an O vacancy with added H near the interface of amorphous SiO2 on amorphous InGaZnO4 (model 2), 0.4 Å into the amorphous SiO2 from interface 1 by HISS (remark: one site in one model; includes a wider rearrangement of the stack; not checked against measurements) => hydrogen binding energy (positive when bound, relative to the free atom) for a charge-conserving reaction at q = +1 4.02 eV, hydrogen binding energy (positive when bound, relative to the free atom) for a charge-conserving reaction at q = 0 0.89 eV, energy required to remove the H atom to a free atom, with the Fermi level at the CBM of amorphous InGaZnO4 2.43 eV